First-principles data

r²SCAN predicts that BaMn<sub>2</sub>As<sub>2</sub>(001) [I4/mmm, tetragonal] (terminated by a half layer of Ba, with As beneath, from the bulk band edges) (remark: The ionisation energy lies outside the usual range, so it may be wrong) has an ionization potential (IP) of 1.36 eV.
r²SCAN+U gives VO<sub>2</sub>(A) [P4/ncc, tetragonal] a nearest-neighbour V–O distance of 1.65 angstrom.